Simulation summary

## C$_{5}$H$_{3}$BrOS [P2$_{1}$/c, monoclinic]
r²SCAN+rVV10 shifted to the HSE06 gap results
lowest photon energy with direct absorption coefficient α$_{dir}$ ≥ 1 μm⁻¹: 3.64 eV
theoretical absorption onset relative to the band gap: 0.18 eV
lowest photon energy with direct absorption coefficient α$_{dir}$ ≥ 10 μm⁻¹: 3.67 eV
α$_{dir}$(589 nm): 0.00 per μm
ideal solar cell efficiency for a 0.5 μm thick absorber with direct absorption only: 0.7 %

## Br$_{2}$F$_{2}$Ta [Immm, orthorhombic]
r²SCAN+rVV10 shifted to the HSE06 gap results
lowest photon energy with direct absorption coefficient α$_{dir}$ ≥ 1 μm⁻¹: 3.78 eV
theoretical absorption onset relative to the band gap: 0.73 eV
lowest photon energy with direct absorption coefficient α$_{dir}$ ≥ 10 μm⁻¹: 3.94 eV
α$_{dir}$(589 nm): 0.00 per μm
ideal solar cell efficiency for a 0.5 μm thick absorber with direct absorption only: 0.8 %

## C10H16N4O5 [C2/c]
r²SCAN+rVV10 shifted to the HSE06 gap results
lowest photon energy with direct absorption coefficient α$_{dir}$ ≥ 1 μm⁻¹: 5.05 eV
theoretical absorption onset relative to the band gap: 0.13 eV
lowest photon energy with direct absorption coefficient α$_{dir}$ ≥ 10 μm⁻¹: 5.85 eV
α$_{dir}$(589 nm): 0.00 per μm
ideal solar cell efficiency for a 0.5 μm thick absorber with direct absorption only: 0.0 %

## Bi$_{2}$CdO$_{6}$Pb [R3, rhombohedral]
r²SCAN shifted to the HSE06 gap results
lowest photon energy with direct absorption coefficient α$_{dir}$ ≥ 1 μm⁻¹: 3.05 eV
theoretical absorption onset relative to the band gap: 0.12 eV
lowest photon energy with direct absorption coefficient α$_{dir}$ ≥ 10 μm⁻¹: 3.44 eV
α$_{dir}$(589 nm): 0.00 per μm
ideal solar cell efficiency for a 0.5 μm thick absorber with direct absorption only: 3.7 %

## burpalite (CaF$_{2}$Na$_{2}$O$_{7}$Si$_{2}$Zr)
r²SCAN shifted to the HSE06 gap results
lowest photon energy with direct absorption coefficient α$_{dir}$ ≥ 1 μm⁻¹: 6.84 eV
theoretical absorption onset relative to the band gap: 0.11 eV
lowest photon energy with direct absorption coefficient α$_{dir}$ ≥ 10 μm⁻¹: 7.01 eV
α$_{dir}$(589 nm): 0.00 per μm
ideal solar cell efficiency for a 0.5 μm thick absorber with direct absorption only: 0.0 %

## ZrSnO4 [I-4m2]
r²SCAN shifted to the HSE06 gap results
lowest photon energy with direct absorption coefficient α$_{dir}$ ≥ 1 μm⁻¹: 5.47 eV
theoretical absorption onset relative to the band gap: 0.52 eV
lowest photon energy with direct absorption coefficient α$_{dir}$ ≥ 10 μm⁻¹: 6.07 eV
α$_{dir}$(589 nm): 0.00 per μm
ideal solar cell efficiency for a 0.5 μm thick absorber with direct absorption only: 0.0 %

## CsF$_{6}$PdRb [P3m1, trigonal]
r²SCAN shifted to the HSE06 gap results
lowest photon energy with direct absorption coefficient α$_{dir}$ ≥ 1 μm⁻¹: 4.66 eV
theoretical absorption onset relative to the band gap: 0.12 eV
lowest photon energy with direct absorption coefficient α$_{dir}$ ≥ 10 μm⁻¹: 6.00 eV
α$_{dir}$(589 nm): 0.00 per μm
ideal solar cell efficiency for a 0.5 μm thick absorber with direct absorption only: 0.0 %

## F$_{6}$InLi$_{2}$V [P1, triclinic]
r²SCAN+U shifted to the HSE06 gap results
lowest photon energy with direct absorption coefficient α$_{dir}$ ≥ 1 μm⁻¹: 3.39 eV
theoretical absorption onset relative to the band gap: 0.13 eV
lowest photon energy with direct absorption coefficient α$_{dir}$ ≥ 10 μm⁻¹: 6.08 eV
α$_{dir}$(589 nm): 0.00 per μm
ideal solar cell efficiency for a 0.5 μm thick absorber with direct absorption only: 0.5 %

## AlF$_{6}$InV [P312, trigonal]
r²SCAN+U shifted to the HSE06 gap results
lowest photon energy with direct absorption coefficient α$_{dir}$ ≥ 1 μm⁻¹: 3.64 eV
theoretical absorption onset relative to the band gap: 0.40 eV
lowest photon energy with direct absorption coefficient α$_{dir}$ ≥ 10 μm⁻¹: 5.46 eV
α$_{dir}$(589 nm): 0.00 per μm
ideal solar cell efficiency for a 0.5 μm thick absorber with direct absorption only: 0.8 %

## NaNd2RuO6 [P21/c]
r²SCAN shifted to the HSE06 gap results
remark: 4f levels left out
lowest photon energy with direct absorption coefficient α$_{dir}$ ≥ 1 μm⁻¹: 2.92 eV
theoretical absorption onset relative to the band gap: 0.16 eV
lowest photon energy with direct absorption coefficient α$_{dir}$ ≥ 10 μm⁻¹: 3.09 eV
α$_{dir}$(589 nm): 0.00 per μm
ideal solar cell efficiency for a 0.5 μm thick absorber with direct absorption only: 4.8 %

## Na2MgSn2S6 [C2/m]
r²SCAN shifted to the HSE06 gap results
lowest photon energy with direct absorption coefficient α$_{dir}$ ≥ 1 μm⁻¹: 3.10 eV
theoretical absorption onset relative to the band gap: 0.52 eV
lowest photon energy with direct absorption coefficient α$_{dir}$ ≥ 10 μm⁻¹: 3.53 eV
α$_{dir}$(589 nm): 0.00 per μm
ideal solar cell efficiency for a 0.5 μm thick absorber with direct absorption only: 3.5 %

## F$_{4}$OW [I4, tetragonal]
r²SCAN+rVV10 shifted to the HSE06 gap results
lowest photon energy with direct absorption coefficient α$_{dir}$ ≥ 1 μm⁻¹: 6.48 eV
theoretical absorption onset relative to the band gap: 0.18 eV
lowest photon energy with direct absorption coefficient α$_{dir}$ ≥ 10 μm⁻¹: 7.09 eV
α$_{dir}$(589 nm): 0.00 per μm
ideal solar cell efficiency for a 0.5 μm thick absorber with direct absorption only: 0.0 %

## BiCdCl$_{6}$K [P-31c, trigonal]
r²SCAN+rVV10 shifted to the HSE06 gap results
lowest photon energy with direct absorption coefficient α$_{dir}$ ≥ 1 μm⁻¹: 5.10 eV
theoretical absorption onset relative to the band gap: 0.09 eV
lowest photon energy with direct absorption coefficient α$_{dir}$ ≥ 10 μm⁻¹: 5.21 eV
α$_{dir}$(589 nm): 0.00 per μm
ideal solar cell efficiency for a 0.5 μm thick absorber with direct absorption only: 0.0 %

## BeF$_{5}$In [C2/c, monoclinic]
r²SCAN shifted to the HSE06 gap results
lowest photon energy with direct absorption coefficient α$_{dir}$ ≥ 1 μm⁻¹: 8.11 eV
theoretical absorption onset relative to the band gap: 0.52 eV
lowest photon energy with direct absorption coefficient α$_{dir}$ ≥ 10 μm⁻¹: 8.37 eV
α$_{dir}$(589 nm): 0.00 per μm
ideal solar cell efficiency for a 0.5 μm thick absorber with direct absorption only: 0.0 %

## Ag$_{2}$BaF$_{4}$ [I4$_{1}$/a, tetragonal]
r²SCAN shifted to the HSE06 gap results
lowest photon energy with direct absorption coefficient α$_{dir}$ ≥ 1 μm⁻¹: 3.87 eV
theoretical absorption onset relative to the band gap: 0.47 eV
lowest photon energy with direct absorption coefficient α$_{dir}$ ≥ 10 μm⁻¹: 6.02 eV
α$_{dir}$(589 nm): 0.00 per μm
ideal solar cell efficiency for a 0.5 μm thick absorber with direct absorption only: 0.5 %

## Cs4HSeBr [I4mm]
r²SCAN+rVV10 shifted to the HSE06 gap results
lowest photon energy with direct absorption coefficient α$_{dir}$ ≥ 1 μm⁻¹: 3.03 eV
theoretical absorption onset relative to the band gap: 0.11 eV
lowest photon energy with direct absorption coefficient α$_{dir}$ ≥ 10 μm⁻¹: 3.93 eV
α$_{dir}$(589 nm): 0.00 per μm
ideal solar cell efficiency for a 0.5 μm thick absorber with direct absorption only: 3.9 %

## Hf$_{2}$O$_{9}$P$_{2}$ [Cmce, orthorhombic]
r²SCAN shifted to the HSE06 gap results
lowest photon energy with direct absorption coefficient α$_{dir}$ ≥ 1 μm⁻¹: 6.89 eV
theoretical absorption onset relative to the band gap: 0.16 eV
lowest photon energy with direct absorption coefficient α$_{dir}$ ≥ 10 μm⁻¹: 7.05 eV
α$_{dir}$(589 nm): 0.00 per μm
ideal solar cell efficiency for a 0.5 μm thick absorber with direct absorption only: 0.0 %

## NpO$_{8}$Rb$_{3}$Ti$_{2}$ [P-3m1, trigonal]
r²SCAN shifted to the HSE06 gap results
lowest photon energy with direct absorption coefficient α$_{dir}$ ≥ 1 μm⁻¹: 3.57 eV
theoretical absorption onset relative to the band gap: 0.77 eV
lowest photon energy with direct absorption coefficient α$_{dir}$ ≥ 10 μm⁻¹: 4.80 eV
α$_{dir}$(589 nm): 0.00 per μm
ideal solar cell efficiency for a 0.5 μm thick absorber with direct absorption only: 1.6 %

## O$_{8}$P$_{2}$RbV [P2$_{1}$/c, monoclinic]
r²SCAN shifted to the HSE06 gap results
lowest photon energy with direct absorption coefficient α$_{dir}$ ≥ 1 μm⁻¹: 3.54 eV
theoretical absorption onset relative to the band gap: 0.04 eV
lowest photon energy with direct absorption coefficient α$_{dir}$ ≥ 10 μm⁻¹: 3.74 eV
α$_{dir}$(589 nm): 0.00 per μm
ideal solar cell efficiency for a 0.5 μm thick absorber with direct absorption only: 1.1 %

## CoNb2O6 [C2/m]
r²SCAN+U shifted to the HSE06 gap results
lowest photon energy with direct absorption coefficient α$_{dir}$ ≥ 1 μm⁻¹: 3.11 eV
theoretical absorption onset relative to the band gap: 0.35 eV
lowest photon energy with direct absorption coefficient α$_{dir}$ ≥ 10 μm⁻¹: 3.75 eV
α$_{dir}$(589 nm): 0.00 per μm
ideal solar cell efficiency for a 0.5 μm thick absorber with direct absorption only: 3.7 %

## CaCl$_{6}$KSb [P312, trigonal]
r²SCAN shifted to the HSE06 gap with spin–orbit coupling results
lowest photon energy with direct absorption coefficient α$_{dir}$ ≥ 1 μm⁻¹: 4.05 eV
theoretical absorption onset relative to the band gap: 0.00 eV
lowest photon energy with direct absorption coefficient α$_{dir}$ ≥ 10 μm⁻¹: 4.15 eV
α$_{dir}$(589 nm): 0.00 per μm
ideal solar cell efficiency for a 0.5 μm thick absorber with direct absorption only: 0.0 %

## FrGaSe2 [C2/c]
r²SCAN+rVV10 shifted to the HSE06 gap results
lowest photon energy with direct absorption coefficient α$_{dir}$ ≥ 1 μm⁻¹: 3.58 eV
theoretical absorption onset relative to the band gap: 0.19 eV
lowest photon energy with direct absorption coefficient α$_{dir}$ ≥ 10 μm⁻¹: 4.02 eV
α$_{dir}$(589 nm): 0.00 per μm
ideal solar cell efficiency for a 0.5 μm thick absorber with direct absorption only: 0.9 %

## C$_{14}$H$_{18}$N$_{4}$O$_{3}$ [P-1, triclinic]
r²SCAN+rVV10 shifted to the HSE06 gap results
lowest photon energy with direct absorption coefficient α$_{dir}$ ≥ 1 μm⁻¹: 4.35 eV
theoretical absorption onset relative to the band gap: 0.03 eV
lowest photon energy with direct absorption coefficient α$_{dir}$ ≥ 10 μm⁻¹: 4.46 eV
α$_{dir}$(589 nm): 0.00 per μm
ideal solar cell efficiency for a 0.5 μm thick absorber with direct absorption only: 0.0 %

## hexagonal perovskite CdCl$_{3}$Cs
r²SCAN+rVV10 shifted to the HSE06 gap results
lowest photon energy with direct absorption coefficient α$_{dir}$ ≥ 1 μm⁻¹: 4.53 eV
theoretical absorption onset relative to the band gap: 0.52 eV
lowest photon energy with direct absorption coefficient α$_{dir}$ ≥ 10 μm⁻¹: 5.89 eV
α$_{dir}$(589 nm): 0.00 per μm
ideal solar cell efficiency for a 0.5 μm thick absorber with direct absorption only: 0.0 %

## O$_{5}$Ta$_{2}$ [P2/m, monoclinic]
r²SCAN shifted to the HSE06 gap results
lowest photon energy with direct absorption coefficient α$_{dir}$ ≥ 1 μm⁻¹: 4.83 eV
theoretical absorption onset relative to the band gap: 0.93 eV
lowest photon energy with direct absorption coefficient α$_{dir}$ ≥ 10 μm⁻¹: 5.02 eV
α$_{dir}$(589 nm): 0.00 per μm
ideal solar cell efficiency for a 0.5 μm thick absorber with direct absorption only: 0.0 %

## Cs$_{2}$F$_{5}$Lu [C2/m, monoclinic]
r²SCAN shifted to the HSE06 gap results
lowest photon energy with direct absorption coefficient α$_{dir}$ ≥ 1 μm⁻¹: 8.84 eV
theoretical absorption onset relative to the band gap: 0.19 eV
lowest photon energy with direct absorption coefficient α$_{dir}$ ≥ 10 μm⁻¹: 10.25 eV
α$_{dir}$(589 nm): 0.00 per μm
ideal solar cell efficiency for a 0.5 μm thick absorber with direct absorption only: 0.0 %

## KO$_{6}$Ti$_{2}$Y [C2/c, monoclinic]
r²SCAN shifted to the HSE06 gap results
lowest photon energy with direct absorption coefficient α$_{dir}$ ≥ 1 μm⁻¹: 5.88 eV
theoretical absorption onset relative to the band gap: 0.16 eV
lowest photon energy with direct absorption coefficient α$_{dir}$ ≥ 10 μm⁻¹: 5.97 eV
α$_{dir}$(589 nm): 0.00 per μm
ideal solar cell efficiency for a 0.5 μm thick absorber with direct absorption only: 0.0 %

## MgMn$_{2}$Na$_{2}$O$_{6}$ [C2/m, monoclinic]
r²SCAN+U shifted to the HSE06 gap results
lowest photon energy with direct absorption coefficient α$_{dir}$ ≥ 1 μm⁻¹: 4.00 eV
theoretical absorption onset relative to the band gap: 0.19 eV
lowest photon energy with direct absorption coefficient α$_{dir}$ ≥ 10 μm⁻¹: 4.08 eV
α$_{dir}$(589 nm): 0.00 per μm
ideal solar cell efficiency for a 0.5 μm thick absorber with direct absorption only: 0.0 %

## α-O$_{8}$P$_{2}$Sr$_{3}$
r²SCAN shifted to the HSE06 gap results
lowest photon energy with direct absorption coefficient α$_{dir}$ ≥ 1 μm⁻¹: 7.85 eV
theoretical absorption onset relative to the band gap: 0.41 eV
lowest photon energy with direct absorption coefficient α$_{dir}$ ≥ 10 μm⁻¹: 8.07 eV
α$_{dir}$(589 nm): 0.00 per μm
ideal solar cell efficiency for a 0.5 μm thick absorber with direct absorption only: 0.0 %

## CoAs2O4 [P42/m]
r²SCAN+U shifted to the HSE06 gap results
lowest photon energy with direct absorption coefficient α$_{dir}$ ≥ 1 μm⁻¹: 4.09 eV
theoretical absorption onset relative to the band gap: 0.29 eV
lowest photon energy with direct absorption coefficient α$_{dir}$ ≥ 10 μm⁻¹: 4.65 eV
α$_{dir}$(589 nm): 0.00 per μm
ideal solar cell efficiency for a 0.5 μm thick absorber with direct absorption only: 0.0 %

## Na3Li2ReO6 [C2/m]
r²SCAN shifted to the HSE06 gap results
lowest photon energy with direct absorption coefficient α$_{dir}$ ≥ 1 μm⁻¹: 3.92 eV
theoretical absorption onset relative to the band gap: 0.23 eV
lowest photon energy with direct absorption coefficient α$_{dir}$ ≥ 10 μm⁻¹: 4.01 eV
α$_{dir}$(589 nm): 0.00 per μm
ideal solar cell efficiency for a 0.5 μm thick absorber with direct absorption only: 0.1 %

## AsF$_{7}$Hg [P2$_{1}$/c, monoclinic]
r²SCAN+rVV10 shifted to the HSE06 gap results
lowest photon energy with direct absorption coefficient α$_{dir}$ ≥ 1 μm⁻¹: 5.35 eV
theoretical absorption onset relative to the band gap: 0.76 eV
lowest photon energy with direct absorption coefficient α$_{dir}$ ≥ 10 μm⁻¹: 6.15 eV
α$_{dir}$(589 nm): 0.00 per μm
ideal solar cell efficiency for a 0.5 μm thick absorber with direct absorption only: 0.0 %